Task: estimate the r²SCAN result for Al2SbBi [R-3m, no. 166].
Answer: volume 25 Å3/atom